Calculations on cubic BiSn3Hg4Ra8 (space group Pm-3m, cubic) with r2SCAN yield a ρ_calc of 8.02 g/cm³, an E_compound − E_competing phases of 14 meV/atom, a cohesive energy per atom of 2.28 eV atom⁻¹ and an electronic DOS g(EF) of 0.45 per eV per atom.
Calculations on trigonal Bi3TlNa2 (space group P-3m1, trigonal) with r2SCAN+rVV10 yield a ρ_calc of 7.31 g/cm³, an E_compound − E_competing phases of 109 meV/atom, a cohesive energy per atom of 2.20 eV atom⁻¹ and an electronic DOS g(EF) of 0.166 per eV per atom.
Calculations on BaSnTeO6 (space group P312) with r2SCAN yield a ρ_calc of 5.57 g/cm³, an E_compound − E_competing phases of -35 meV/atom and a cohesive energy per atom of 4.68 eV atom⁻¹.
With r2SCAN, we obtain for tetragonal vanadium(IV) sulfide (VS2) (space group I-42d, tetragonal) a ρ_calc of 2.64 g/cm³, an E_compound − E_competing phases of 250 meV/atom and a cohesive energy per atom of 4.33 eV atom⁻¹.
With PBEsol, we obtain for orthorhombic NiV4B4 (space group Immm, orthorhombic) a ρ_calc of 6.21 g/cm³, an E_compound − E_competing phases of 58 meV/atom and an electronic DOS g(EF) of 0.68 per eV per atom.
Calculations on rutile-type zirconium(IV) oxide (space group P42/mnm, tetragonal) with r2SCAN yield a ρ_calc of 5.30 g/cm³, an E_compound − E_competing phases of 62 meV/atom and a cohesive energy per atom of 7.47 eV atom⁻¹. In the lab, ZrO2 (phase not stated) shows a density of 5.8 g/cm³ (engineering ceramic) and a cohesive energy of 7.7 eV per atom (heat of atomization, solid oxide).
With r2SCAN+rVV10, we obtain for tetragonal AlNi2Te (space group P4/nmm, tetragonal) a ρ_calc of 6.70 g/cm³, an E_compound − E_competing phases of 65 meV/atom, a cohesive energy per atom of 4.41 eV atom⁻¹ and an electronic DOS g(EF) of 0.71 per eV per atom.
With r2SCAN, we obtain for trigonal Hf3Sc4Ge2N10 (space group P-3m1, trigonal) a ρ_calc of 7.49 g/cm³, an E_compound − E_competing phases of 46 meV/atom, a cohesive energy per atom of 6.38 eV atom⁻¹ and an electronic DOS g(EF) of 0.13 per eV per atom.
Calculations on cubic AlIr4Mg3 (space group Im-3m, cubic) with PBEsol yield a ρ_calc of 12.70 g/cm³, an E_compound − E_competing phases of 83 meV/atom and an electronic DOS g(EF) of 0.61 per eV per atom.
With rev-vdW-DF2, we obtain for rhombohedral CaBaSbI (space group R3m, rhombohedral) a ρ_calc of 4.51 g/cm³ and an E_compound − E_competing phases of 39 meV/atom.
Calculations on trigonal Ir3Mg2Sb (space group P-3m1, trigonal) with r2SCAN yield a ρ_calc of 13.42 g/cm³, an E_compound − E_competing phases of 52 meV/atom and an electronic DOS g(EF) of 0.32 per eV per atom.
With revTPSS, we obtain for orthorhombic Tc3Mo2V3 (space group Pmmm, orthorhombic) a ρ_calc of 9.48 g/cm³ and an electronic DOS g(EF) of 0.43 per eV per atom.
Calculations on columbite-type zinc metavanadate with r2SCAN yield a ρ_calc of 4.84 g/cm³, an E_compound − E_competing phases of 11 meV/atom and a cohesive energy per atom of 5.42 eV atom⁻¹. Measurements on ZnV2O6 (C2) find a density of 4350 kg/m³.
With r2SCAN+U, we obtain for IrVO4 (space group I41md) (no spin) a ρ_calc of 8.27 g/cm³.
Calculations on monoclinic PdAsP (space group Cc, monoclinic) with r2SCAN yield a ρ_calc of 6.38 g/cm³, an E_compound − E_competing phases of 28 meV/atom and a cohesive energy per atom of 3.84 eV atom⁻¹.
Calculations on orthorhombic AlBS3 (space group Cmc21, orthorhombic) with r2SCAN yield a ρ_calc of 2.18 g/cm³ and a cohesive energy per atom of 4.55 eV atom⁻¹.
Calculations on B8 magnesium telluride with PBEsol yield a ρ_calc of 4.89 g/cm³ and an E_compound − E_competing phases of -412 meV/atom. Experiment gives MgTe (wurtzite, P63mc) a density of 3.85 g/cm³.
With r2SCAN, we obtain for orthorhombic IrSiP (space group Pmn21, orthorhombic) a ρ_calc of 9.16 g/cm³, an E_compound − E_competing phases of 82 meV/atom and a cohesive energy per atom of 5.70 eV atom⁻¹.
Calculations on Co2Be9Al (space group P-4m2) with r2SCAN yield a ρ_calc of 3.74 g/cm³, an E_compound − E_competing phases of 8 meV/atom, a cohesive energy per atom of 4.17 eV atom⁻¹ and an electronic DOS g(EF) of 0.26 per eV per atom.
Calculations on As4Te3S3 (space group P1) with r2SCAN+rVV10 yield a ρ_calc of 4.68 g/cm³, an E_compound − E_competing phases of 28 meV/atom and a cohesive energy per atom of 2.97 eV atom⁻¹.
With r2SCAN, we obtain for rhombohedral Zr3NdF15 (space group R3m, rhombohedral) a ρ_calc of 4.33 g/cm³ and an E_compound − E_competing phases of 12 meV/atom.
Calculations on monoclinic NiMgLi2O4 (space group P2/c, monoclinic) with r2SCAN yield a ρ_calc of 3.98 g/cm³, an E_compound − E_competing phases of 15 meV/atom and a cohesive energy per atom of 4.59 eV atom⁻¹.
With r2SCAN, we obtain for orthorhombic perovskite lead(II) zirconate (space group Pbam, orthorhombic) a ρ_calc of 8.00 g/cm³, an E_compound − E_competing phases of 34 meV/atom and a cohesive energy per atom of 6.12 eV atom⁻¹. As measured, it has a density of 8.3 g/cm³.
With r2SCAN+U, we obtain for BiFeO4 (space group I41md) a ρ_calc of 7.49 g/cm³ and an E_compound − E_competing phases of 43 meV/atom.